When N on O's site next to Nb on Zr's site in monoclinic ZrO2 (P21/c) (charge -1, spin 1/2, on the O site with 4 Zr at a mean 2.21 Å, about C1 symmetry, nucleus: O with 3 Zr at 2.13 to 2.25 Å and 1 Nb at 2.28 Å, 2.28 Å from the atom with the most spin) is calculated with PBEsol on HSE06 geometries, the isotropic ¹⁷O hyperfine coupling a is -0.51 MHz, the axial ¹⁷O hyperfine coupling b (A∥ = a + 2b) is -2.91 MHz, the quadrupole coupling eQVzz/h of ¹⁷O is 0.64 MHz and the net spin on the atom (in its Voronoi cell) is 0.025 electrons. We ran r2SCAN-D4//rev-vdW-DF2 on the sublimation of crystalline Mn2(C8H20O4Sb)4 as intact molecules (molecular crystal, space group P-1, 1 formula unit per primitive cell) (remark: the same calculation in rev-vdW-DF2 missed its lab check on differences between like compounds) and found that its static sublimation energy (no vibrations) is 232.4 kJ/mol, its sublimation enthalpy at 298 K (estimated as the static energy minus 2RT) is 227.5 kJ/mol and its D4 dispersion part of the static sublimation energy is 157.6 kJ/mol. We ran transition-state theory on r2SCAN+rVV10 on the reaction O-H* + CoCl2(tmeda) → O-CoCl(tmeda)* + HCl (first ligand exchange; tmeda = tetramethylethylenediamine) on hydroxylated α-cristobalite SiO2(101) with 4.9 single silanols per nm² (1.63 nm² cell) (remark: this method missed its lab check on barriers; the products lie above the transition state; the saddle may be that of another motion) and found that its log10 of the rate constant of crossing the barrier in s⁻¹ (from the adsorbed state, 100 °C) is -0.4, its log10 of the rate constant of crossing the barrier in s⁻¹ (from the adsorbed state, 200 °C) is 2.3, its log10 of the rate constant of crossing the barrier in s⁻¹ (from the adsorbed state, 300 °C) is 4.0 and its log10 of the rate constant of crossing the barrier in s⁻¹ (from the adsorbed state, 400 °C) is 5.2. When the reaction Rh(cod)(Cp)* → Rh(cyclo[CCHCHCHCH])(cod)* + H* on Rh(211) precovered with 7.9 NH per nm² (1.78 nm² cell, cod: 1,5-cyclooctadiene) is calculated with r2SCAN+rVV10//rev-vdW-DF2 (remark: the same calculation in rev-vdW-DF2 missed its lab check on clean surfaces' barriers; the slab's lower magnetic state isn't used), the activation barrier from the adsorbed reactant is 0.93 eV and the energy of the transition state relative to the gas-phase reactant is -0.35 eV.